Computed values

Within DFT-PBEsol, Y3TiN4 in Pm-3m (remark: doubtful: the cell and its end members may not have kept one structure) is found to have an enthalpy of mixing ΔH_mix from the Fm-3m end members YN and TiN of 174.1 meV/atom.